Calculated properties

We ran PBE+D3(BJ) on hafnium silicon telluride (P4/nmm) and found that its bulk modulus K is 58 GPa.
We ran MACE-MPA-0 (machine-learned potential) on ScPb2NbO6 (Amm2) and found that its bulk modulus K is 93 GPa.
We ran rev-vdW-DF2 on B2 ScAl and found that its bulk modulus K is 77 GPa.
We ran PBE+D3(BJ) on ordered CaCl1.5Br0.5 (P3m1) and found that its bulk modulus K is 17 GPa.
When CSi3 (P-4m2) is calculated with GFN1-xTB (tight binding), the bulk modulus K is 129 GPa.
When Sc3BSn (Pm-3m) (on the lattice of Sc3BPb) is calculated with PET-OMAD-S (machine-learned potential), the bulk modulus K is 79 GPa.
We ran DFT (PBE) on MoRuSi (F-43m) and found that its bulk modulus K is 212 GPa.
We ran DFT (PBE) on ordered SnS0.5Se0.5 (R-3m) (at the lattice parameters of Pb2SSe) and found that its bulk modulus K is 36 GPa.